First-principles data

GeTe8Ti3 (#3) by optB86b-vdW (remark: doubtful: it includes the strain energy of another functional's geometry) → formation enthalpy -0.43 eV atom⁻¹
SSe4Sr5 (#139) by MACE-MPA-0 (machine-learned potential) → elastic stiffness coefficient c44 24.03 GPa, Poisson's ratio (Voigt–Reuss–Hill average) 0.225, longitudinal wave velocity of the polycrystalline aggregate 4.394 km s⁻¹, vt (polycrystal) 2.616 km s⁻¹, Debye temperature from elastic wave velocities 275.6 K
Co4GeMn3 (#139), under biaxial strain of +1.6% in the (100) plane, other dimensions fixed by PBEsol (remark: without LO-TO splitting) → top zone-centre optical mode 289 cm-1
AlBGa4P6 (#156) by PET-MAD-S 1.6 (machine-learned potential) → isotropic shear modulus μ (Hill approximation) 55.35 GPa, Young's modulus (Voigt–Reuss–Hill average) 137.3 GPa, elastic stiffness coefficient c11 165.0 GPa, elastic stiffness coefficient c12 51.60 GPa, elastic stiffness coefficient c13 41.52 GPa, elastic stiffness coefficient c33 194.3 GPa
Ca2PdNiZn (Imm2), at 20 GPa by PBEsol (remark: without LO-TO splitting) → top zone-centre optical mode 305 cm-1
SnGe (P63mc) by r2SCAN → V/N 28.7 Å³ per atom
HfTiCu4Al2 (P-6m2) by PET-OMat-S (machine-learned potential) → elastic stiffness coefficient c44 67.11 GPa, Poisson's ratio (Voigt–Reuss–Hill average) 0.272, longitudinal wave velocity of the polycrystalline aggregate 5.428 km s⁻¹, vt (polycrystal) 3.039 km s⁻¹, Debye temperature from elastic wave velocities 411.3 K
Bi3S4SbTe2 (#6) by HSE06+D3(BJ) → bulk modulus B 41 GPa
Pb4S3SeSnTe (#44) by PBEsol (remark: doubtful: the cell and its end members may not have kept one structure) → mixing energy relative to Pb4SnS3Se2 and Pb4SnS3Te2 in the Imm2 structure 1.448 meV atom⁻¹
N3OZr4 (#65) by PBEsol → electron-phonon resistivity at 300 K 21.0 μΩ-cm
TiOsGa2 (F-43m) by HSE06 (remark: doubtful: it includes the strain energy of another functional's geometry) → formation enthalpy -0.30 eV atom⁻¹
SeTi2 (#194), keeping the Ti2S lattice by HISS → density of states N(E) averaged over approximately EF ± 0.2 eV 0.340 states/eV per atom
tetragonal PtS, -0.5% axial strain in the [100] direction by WC → strain energy Es 0.260 meV atom⁻¹, uniaxial normal stress (compression negative) -0.749 GPa
CaF6He2Ti (#225) by r2SCAN → calculated density 2.482 g/cc, mean nearest-neighbour distance 2.120 Å, a 8.251 Å, Ti-site bond length averaged over the 6 nearest neighbours 1.871 Å
Al2PSb (#8), keeping the Ga2PSb lattice by GW (G0W0 from HSE06) → theoretical band-gap energy 1.68 eV
BiP3 (R3) by PBEsol → V/N 23.1 Å³ per atom